DFT results

With r²SCAN+rVV10, we obtain for an adsorbed Zn monomer at a type-B step (triangular microfacet) on Ir(111) (remark: this method missed its lab check on barriers) a hopping barrier for interlayer transport down the step, measured from the upper-edge site of 0.233 eV.